* Li2TaNbO6 (space group R3), +1% biaxial strain in the (0001) plane: PBEsol a 5.189 Å, c-axis lattice parameter 13.71 Å, ρ<sub>calc</sub> 5.978 g/cm^3, average distance from each atom to its closest neighbor 1.940 Å, shortest Li nearest-neighbour distance 2.065 Å, first-shell Li bond distance (max.) 2.292 Å
* K<sub>2</sub>LiVS<sub>4</sub> (space group Fddd): PBEsol a 5.763 Å, lattice parameter b 12.59 Å, c-axis lattice parameter 21.95 Å, ρ<sub>calc</sub> 2.204 g/cm^3, average distance from each atom to its closest neighbor 2.452 Å, shortest V nearest-neighbour distance 2.148 Å
* TiMoTe<sub>4</sub>, free-standing 2D crystal, +2% uniaxial strain along a shortest lattice vector: PBEsol a 3.344 Å, lattice parameter b 6.441 Å, average distance from each atom to its closest neighbor 2.729 Å, thickness between the outermost atoms 4.154 Å, shortest Ti nearest-neighbour distance 2.724 Å, first-shell Ti bond distance (max.) 3.344 Å
* PHF<sub>2</sub> (space group P2<sub>1</sub>2<sub>1</sub>2<sub>1</sub>), +1% biaxial strain in the (001) plane: r²SCAN+D3(BJ) a 4.310 Å, lattice parameter b 6.158 Å, c-axis lattice parameter 7.488 Å, ρ<sub>calc</sub> 2.339 g/cm^3, average distance from each atom to its closest neighbor 1.508 Å, shortest F nearest-neighbour distance 1.600 Å